First-principles data

r²SCAN+rVV10 run on tetragonal (P42/nmc) HfO2 with Mg on 3.12% of the cation sites and Nb on 6.25% of the cation sites, stress-free, one quasi-random Hf29Nb2MgO64 cell finished: CN_eff(Nb) = 4.4, average bond length lav of Nb = 1.926 angstrom, CN_eff(Hf) = 6.6, average bond length lav of Hf = 2.133 angstrom, CN_eff(Mg) = 5.6, average bond length lav of Mg = 2.104 angstrom